r²SCAN run on CaYCuAs2 [#186] finished: atomic volume = 22 Å³/atom
r2SCAN+rVV10 run on Sb(SO4)F [P-1] finished: ¹²¹Sb Mössbauer quadrupole coupling = 16.25 mm/s
GGA-PBEsol run on Y3CS2 [#164] finished: net magnetic moment μ = 0.0 μ_B/atom
r2SCAN, for one domain at 0 K run on NaLi2Br3 [#36] finished: magnitude of d_33 along [001] = 73.4 pC/N